First-principles data

Within r2SCAN+rVV10, Y2ZrGeTe6 [#12] is found to have a crystal density of 5.67 g/cm3, an energy above the convex hull of competing phases of 76 meV per atom and a crystal binding energy relative to isolated atoms of 4.48 eV atom⁻¹.

LaMnF6 [#63] was studied in r2SCAN+U, where its crystal density equals 4.52 g/cm3 and its energy above the convex hull of competing phases equals 68 meV per atom.

Within r2SCAN+rVV10, TiRhBi3 [#65] is found to have a crystal density of 10.22 g/cm3, an energy above the convex hull of competing phases of 142 meV per atom, a crystal binding energy relative to isolated atoms of 3.90 eV atom⁻¹ and an electronic density of states at the Fermi level N(EF) of 0.47 per eV per atom.

Within r2SCAN meta-GGA, Ta4Nb2O15 [#12] is found to have a crystal density of 6.55 g/cm3 and a crystal binding energy relative to isolated atoms of 7.17 eV atom⁻¹.

BaVSe4 [#159] (ISPIN = 1) was studied in r2SCAN meta-GGA, where its crystal density equals 5.36 g/cm3, its crystal binding energy relative to isolated atoms equals 4.02 eV atom⁻¹ and its electronic density of states at the Fermi level N(EF) equals 0.775 per eV per atom.

Ca4MgPtSi2 [#140] was studied in r2SCAN meta-GGA, where its crystal density equals 3.87 g/cm3, its energy above the convex hull of competing phases equals 47 meV per atom, its crystal binding energy relative to isolated atoms equals 3.77 eV atom⁻¹ and its electronic density of states at the Fermi level N(EF) equals 0.14 per eV per atom.

Within r2SCAN meta-GGA, ZrTa2B4 [#71] (ISPIN = 1) is found to have a crystal density of 10.91 g/cm3, a crystal binding energy relative to isolated atoms of 7.56 eV atom⁻¹ and an electronic density of states at the Fermi level N(EF) of 0.138 per eV per atom.

Ba2AlIO6 [#225] was studied in r2SCAN meta-GGA, where its crystal density equals 6.47 g/cm3, its energy above the convex hull of competing phases equals 226 meV per atom and its crystal binding energy relative to isolated atoms equals 4.75 eV atom⁻¹.

Li2NbO3 [R-3c] was studied in r2SCAN meta-GGA, where its crystal density equals 4.65 g/cm3, its energy above the convex hull of competing phases equals 181 meV per atom, its crystal binding energy relative to isolated atoms equals 5.46 eV atom⁻¹ and its electronic density of states at the Fermi level N(EF) equals 0.15 per eV per atom.

CaAu2Al [#62] was studied in r2SCAN meta-GGA, where its crystal density equals 9.36 g/cm3, its energy above the convex hull of competing phases equals 7 meV per atom, its crystal binding energy relative to isolated atoms equals 3.87 eV atom⁻¹ and its electronic density of states at the Fermi level N(EF) equals 0.32 per eV per atom.

Within r2SCAN+rVV10, ordered ZnZr0.5Ti0.5Te3 [#6] (ISPIN = 1) is found to have a crystal density of 5.79 g/cm3, a crystal binding energy relative to isolated atoms of 3.65 eV atom⁻¹ and an electronic density of states at the Fermi level N(EF) of 0.196 per eV per atom.

Lu3CuO5 [#165] was studied in r2SCAN meta-GGA, where its crystal density equals 9.45 g/cm3, its energy above the convex hull of competing phases equals 121 meV per atom and its crystal binding energy relative to isolated atoms equals 6.64 eV atom⁻¹.

FeRuP3 [#36] was studied in r2SCAN+rVV10, where its crystal density equals 6.03 g/cm3, its energy above the convex hull of competing phases equals 165 meV per atom, its crystal binding energy relative to isolated atoms equals 4.90 eV atom⁻¹ and its electronic density of states at the Fermi level N(EF) equals 0.04 per eV per atom.

IrTaO5 [#2] was studied in r2SCAN+rVV10, where its crystal density equals 9.63 g/cm3, its energy above the convex hull of competing phases equals 75 meV per atom and its crystal binding energy relative to isolated atoms equals 6.23 eV atom⁻¹.

NaBaAlWO6 [#129] was studied in r2SCAN meta-GGA, where its crystal density equals 6.69 g/cm3, its energy above the convex hull of competing phases equals 74 meV per atom and its crystal binding energy relative to isolated atoms equals 5.95 eV atom⁻¹.

TlZr3F13 [P-3m1] was studied in r2SCAN+rVV10, where its crystal density equals 4.95 g/cm3, its energy above the convex hull of competing phases equals 40 meV per atom and its crystal binding energy relative to isolated atoms equals 5.69 eV atom⁻¹.

BeB2C2 [#59] was studied in r2SCAN meta-GGA, where its crystal density equals 2.33 g/cm3, its energy above the convex hull of competing phases equals 12 meV per atom and its crystal binding energy relative to isolated atoms equals 6.43 eV atom⁻¹.

Sr2CoRh [R3m] was studied in r2SCAN meta-GGA, where its crystal density equals 4.54 g/cm3, its energy above the convex hull of competing phases equals 49 meV per atom, its crystal binding energy relative to isolated atoms equals 3.54 eV atom⁻¹ and its electronic density of states at the Fermi level N(EF) equals 0.68 per eV per atom.

Within r2SCAN+rVV10, Cu5AgP2 [#129] is found to have a crystal density of 7.48 g/cm3, an energy above the convex hull of competing phases of 17 meV per atom, a crystal binding energy relative to isolated atoms of 3.94 eV atom⁻¹ and an electronic density of states at the Fermi level N(EF) of 0.34 per eV per atom.

Within r2SCAN meta-GGA, AuAlWO6 [C2/m] is found to have a crystal density of 7.27 g/cm3, an energy above the convex hull of competing phases of 63 meV per atom and a crystal binding energy relative to isolated atoms of 5.48 eV atom⁻¹.

Within r2SCAN+rVV10, V2MoSe6 [#164] is found to have a crystal density of 6.03 g/cm3, an energy above the convex hull of competing phases of 4 meV per atom and a crystal binding energy relative to isolated atoms of 4.38 eV atom⁻¹.

Within r2SCAN+rVV10, TiCoNi2Sb4 [#156] is found to have a crystal density of 8.00 g/cm3, an energy above the convex hull of competing phases of 48 meV per atom, a crystal binding energy relative to isolated atoms of 4.21 eV atom⁻¹ and an electronic density of states at the Fermi level N(EF) of 0.35 per eV per atom.

Ag3Ga2P3 [C2/m] was studied in r2SCAN+rVV10, where its crystal density equals 6.00 g/cm3, its energy above the convex hull of competing phases equals 84 meV per atom, its crystal binding energy relative to isolated atoms equals 3.46 eV atom⁻¹ and its electronic density of states at the Fermi level N(EF) equals 0.13 per eV per atom.

TcClF3 [#44] was studied in r2SCAN+rVV10, where its crystal density equals 4.13 g/cm3 and its crystal binding energy relative to isolated atoms equals 4.13 eV atom⁻¹.

Within r2SCAN meta-GGA, CaAu3BiF2 [#14] is found to have a crystal density of 10.97 g/cm3, an energy above the convex hull of competing phases of 60 meV per atom, a crystal binding energy relative to isolated atoms of 4.10 eV atom⁻¹ and an electronic density of states at the Fermi level N(EF) of 0.17 per eV per atom.

Mn4Cu3Sn [#166] was studied in r2SCAN meta-GGA, where its crystal density equals 7.63 g/cm3, its energy above the convex hull of competing phases equals 163 meV per atom, its crystal binding energy relative to isolated atoms equals 3.42 eV atom⁻¹ and its electronic density of states at the Fermi level N(EF) equals 0.57 per eV per atom.

NaSr2ReO6 [#14] was studied in r2SCAN meta-GGA, where its crystal density equals 5.92 g/cm3 and its crystal binding energy relative to isolated atoms equals 5.45 eV atom⁻¹.

Within r2SCAN+rVV10, ZnInSbTe [R3m] is found to have a crystal density of 5.64 g/cm3, an energy above the convex hull of competing phases of 43 meV per atom and a crystal binding energy relative to isolated atoms of 2.73 eV atom⁻¹.

Within r2SCAN meta-GGA, LaAu3C3 [#164] is found to have a crystal density of 10.36 g/cm3, an energy above the convex hull of competing phases of 72 meV per atom, a crystal binding energy relative to isolated atoms of 5.66 eV atom⁻¹ and an electronic density of states at the Fermi level N(EF) of 0.28 per eV per atom.

Within r2SCAN+U, La2TbTiO6 [Pmmm] is found to have a crystal density of 6.23 g/cm3 and an energy above the convex hull of competing phases of 155 meV per atom.

Within r2SCAN+U, CuFeSc2O6 [Ibca] is found to have a crystal density of 4.53 g/cm3 and an energy above the convex hull of competing phases of 65 meV per atom.

Within r2SCAN+rVV10, MgSiO2(CO3) [#5] is found to have a crystal density of 2.75 g/cm3, an energy above the convex hull of competing phases of 73 meV per atom and a crystal binding energy relative to isolated atoms of 6.06 eV atom⁻¹.